Calculated properties

r2SCAN with HSE06's shift predicts that amorphous (Y2O3)0.639(ZrO2)0.361 (remark: a learned potential made the glass) has a calculated optical gap E_opt from Tauc extrapolation of 5.33 eV and a refractive index (633 nm) of 2.010.

r2SCAN with HSE06's shift predicts that amorphous Si80Zr20 oxide (remark: a learned potential made the glass) has a calculated optical gap E_opt from Tauc extrapolation of 6.18 eV and a refractive index (633 nm) of 1.575.